A Ga atom (bonded to 4 O; 3.95 Å from the defect) at interstitial H (charge +1; as a hydroxyl; nearest metals In at 2.6 Å, In at 2.7 Å, Zn at 2.8 Å, Zn at 3.0 Å and In at 3.1 Å) in a-InGaZnO4 at a low density of 5.53 g/cm³ was studied in HSE06 on r2SCAN geometries (remark: such values missed their lab check; a learned potential made the glass), where its quadrupole coupling C_Q of ⁷¹Ga equals -22.4 MHz.
Within LAK on r2SCAN geometries, a Ga atom (neighbours O at 1.77, 1.86 and 1.92 Å; H at 1.56 Å; nearest metal Ga at 2.94 Å; 1.56 Å from the defect) at an O vacancy holding two H (charge 0; as two H on metals; the missing O was bonded to 4 Ga; nearest metals Ga at 1.8 Å, Ga at 2.1 Å, Ga at 2.2 Å, Ga at 2.3 Å and Ga at 3.2 Å) in amorphous Ga2O3 (remark: such values missed their lab check; a learned potential made the glass) is found to have a quadrupole coupling C_Q of ⁷¹Ga of -24.9 MHz and a field-gradient asymmetry η of 0.40.